Simulation summary

Crystal	Symmetry	Theory	Result
Zr2NbAl	Cmcm	r2SCAN	plasma frequency 2.94 eV; rms Fermi velocity 2.97 ×10⁵ m/s; resistivity times mean free path 18.1 ×10⁻¹⁶ Ω m²; lowest plasma frequency 2.74 eV; highest plasma frequency 3.23 eV; resistivity times mean free path along best axis 15.6 ×10⁻¹⁶ Ω m²
Ra2CuHgO4	P4/mmm	HSE06	computed band gap 1.86 eV
Pt2Te	Cmcm	r2SCAN+rVV10	interband ε2 (3 eV) 13; interband ε2 (5 eV) 5.9
K3CaPu2O9	Cm	r2SCAN+U	computed band gap 1.06 eV